At the revPBE level, CsNaF2 (R-3m) shows an effective mass of electrons of 0.46 m_0. At the DFT-PBE level, Ba2OI2 (Cmmm) shows a static k value of 15. According to DFT-PBEsol, SnPbSi2Ge4 (Fmm2, No. 42) has an average volume per atom of 25 Å³/atom. At the DFT-PBE level, PbLi6Sc (R-3m, No. 166) shows an average volume per atom of 20 Å³/atom. At the r2SCAN+D3(BJ) level, GaBSb2 (R3m, No. 160) shows a density of states within about 0.2 eV of the Fermi energy of 0.036 states/eV per atom. At the DFT-PBE level, KO3Br (R3m) (+0.8% uniaxial strain along [1-100]) (remark: without LO-TO splitting) shows a highest optical phonon frequency at Γ of 759 cm-1. At the DFT-PBE level, H2YGaO4 (Pm) shows an average volume per atom of 10 Å³/atom. According to DFT-PBE, Al3PAs2 (P3m1, No. 156) (+1.5% isotropic strain within the (11-20) plane) has a directionally averaged hole effective mass (harmonic mean) of 0.278 m_0, an energy relative to the unstrained structure of 4.707 meV/atom and a mean in-plane stress (negative in compression) of 2.226 GPa.